| formula | symmetry | method | formation enthalpy [eV per atom] | experimental value |
|---|---|---|---|---|
| Y2Mg6S9 | P-31m, trigonal | DFT-HSE06 | -1.79 | - |
| BaGdCuTe3 | Cmcm, orthorhombic | r²SCAN+rVV10 | -1.47 | - |
| Bi3SbI2Br2 | Cm, monoclinic | r²SCAN+rVV10 | -0.43 | - |
| KBrO3 | R3m, rhombohedral | r²SCAN+rVV10 | -0.72 | formation enthalpy = -86.1 kcal/mol, or -0.7467 eV/atom (298 K) |
| NaMnCrF6 | P42nm, tetragonal | r²SCAN+U | -3.04 | - |
| Tl2SrCl4 | P4/mmm, tetragonal | r²SCAN+rVV10 | -1.88 | - |
| AuSnF8 | Cm, monoclinic | DFT-r2SCAN | -1.79 | - |
| CsCr2F6 | P212121, orthorhombic | r²SCAN+rVV10 | -3.06 | - |
| Sr4Pt5Ge3 | R3 | DFT-r2SCAN | -0.88 | - |
| Lu2Hf2O7 | P-4m2, tetragonal | r²SCAN+rVV10 | -3.72 | - |
| VBO4 | I-4 | DFT-PBEsol | -2.39 | - |
| KPt2B2 | I4/mmm | DFT-r2SCAN | -0.11 | - |
| Ba3PtSe5 | P63/mcm | r²SCAN+rVV10 | -1.59 | - |
| Bi2InTe3Cl3 | P31m, trigonal | r²SCAN+rVV10 | -0.78 | - |
| Sr7Ni2O12 | R32, rhombohedral | r²SCAN+U | -2.25 | - |
| TiFeAs | Pnma, orthorhombic | r²SCAN+rVV10 | -0.69 | - |